Computed values

formula & system & functional & remark & specific resistance of one spin channel alone (spin up) [fΩ m²] & specific resistance of one spin channel alone (spin down) [fΩ m²] \\
\hline
CsCl-type RuAl Σ3 (111)[11̄0] symmetric tilt boundary with Co replacing Al & solute coverage of 3.24 nm⁻² & LDA + Landauer transport & the same calculation in r2SCAN missed its lab check on pure metals' clean boundaries; what a magnetic solute adds depends strongly on the functional; the functionals differ on the solute's moment; may not be converged & 4.08 & 3.50 \\